Measurements on Te (P3121) find a band gap of 0.34 eV (300 K). When Te in P3121 is calculated with PBEsol+D3(BJ), the computed smallest direct gap is 0.270 eV.